We ran r2SCAN+rVV10 with HSE06 band edges on Ca$_{\mathrm{Dy}}$ in Cl6 Dy1 Na3 (P2$_1$/c, No. 14) (remark: further charges may be stable) and found that its emission width at 300 K (electron capture at charge 0) is 0.80 eV.
When a (11$\bar{2}$1)-oriented surface of Ba3 N2 O12 Si6 (P$\bar{3}$, No. 147) (N termination above SiO) is calculated with r²SCAN, the surface energy is 0.98 J/m2.